DFT results

When aqueous-phase [Sn(H3SiO4)(OH)4(H2O)]− (octahedral, singlet, ligand bound by 1 O, protonated at O ×3; ligand, in any protonation state: silicate) is calculated with B3LYP-D4/C-PCM with no outer waters, the highest harmonic vibrational frequency is 3818 cm⁻¹.

We ran B3LYP-D4/C-PCM with no outer waters on aqueous [Cr(C2H7NO)(C2H8NO)(OH)(H2O)2]³⁺ (octahedral, quartet, ligand bound by 2 alcohol OH and 1 amine N, protonated at amine N and coordinated alcohol O ×2; ligand, in any protonation state: ethanolamine) and found that its highest harmonic vibrational frequency is 3799 cm⁻¹.

We ran B3LYP-D4/C-PCM with no outer waters on [Hf(C2O4)(OH)(H2O)4]⁺(aq) (pentagonal bipyramidal, singlet, ligand bound by 2 carboxyl O; ligand, in any protonation state: oxalate) and found that its highest harmonic vibrational frequency is 3901 cm⁻¹.

We ran B3LYP-D4/C-PCM with no outer waters on the water-solvated [Ge(C4H5O5)(OH)3] complex (tetrahedral, singlet, ligand bound by 1 alcohol O, protonated at carboxyl O ×2; ligand, in any protonation state: L-malate) and found that its highest harmonic vibrational frequency is 3793 cm⁻¹.

We ran B3LYP-D4/C-PCM with no outer waters on the water-solvated [Cr(C2H5O7P2)(H2O)4] complex (octahedral, quartet, ligand bound by 2 phosphoryl O, protonated at alcohol O and phosphoryl O; ligand, in any protonation state: 1-hydroxyethane-1,1-diphosphonate) and found that its highest harmonic vibrational frequency is 3804 cm⁻¹.

We ran B3LYP-D4/C-PCM with no outer waters on aqueous [Ag(C2H3N3)2]⁺ (linear, singlet, ligand bound by 2 ring N, protonated at ring N ×2; ligand, in any protonation state: 1,2,4-triazole) and found that its highest harmonic vibrational frequency is 3582 cm⁻¹.

We ran B3LYP-D4/C-PCM with no outer waters on [Mo(C2O4)(H2O)4]⁺(aq) (octahedral, quartet, ligand bound by 2 carboxyl O; ligand, in any protonation state: oxalate) and found that its highest harmonic vibrational frequency is 3797 cm⁻¹.

We ran B3LYP-D4/C-PCM with no outer waters on the water-solvated [Cr(C3H2O4)(OH)(H2O)3] complex (octahedral, quartet, ligand bound by 2 carboxyl O; ligand, in any protonation state: malonate) and found that its highest harmonic vibrational frequency is 3814 cm⁻¹.

When [Co(C2H3O2)(OH)(H2O)4]⁺(aq) (octahedral, singlet, ligand bound by 1 carboxyl O; ligand, in any protonation state: acetate) is calculated with B3LYP-D4/C-PCM with no outer waters, the highest harmonic vibrational frequency is 3799 cm⁻¹.

When [In(C3H4N2)2(OH)(H2O)3]2+ in water (octahedral, singlet, ligand bound by 2 ring N, protonated at ring N ×2; ligand, in any protonation state: imidazole) is calculated with B3LYP-D4/C-PCM with no outer waters, the highest harmonic vibrational frequency is 3814 cm⁻¹.

When [Pb(C2H7NO)2(H2O)]2+ in water (roughly square pyramidal, singlet, ligand bound by 2 alcohol OH and 2 amine N, protonated at coordinated alcohol O ×2; ligand, in any protonation state: ethanolamine) is calculated with B3LYP-D4/C-PCM with no outer waters, the highest harmonic vibrational frequency is 3841 cm⁻¹.

We ran B3LYP-D4/C-PCM with no outer waters on aqueous-phase [Co(C2H4NO2)3]− (octahedral, quartet, ligand bound by 3 amine N and 3 carboxyl O; ligand, in any protonation state: glycinate) and found that its highest harmonic vibrational frequency is 3564 cm⁻¹.

We ran B3LYP-D4/C-PCM with no outer waters on [TaO(C3H2O4)(OH)3]²⁻ in aqueous solution (distorted octahedral, singlet, ligand bound by 2 carboxyl O; ligand, in any protonation state: malonate) and found that its highest harmonic vibrational frequency is 3822 cm⁻¹.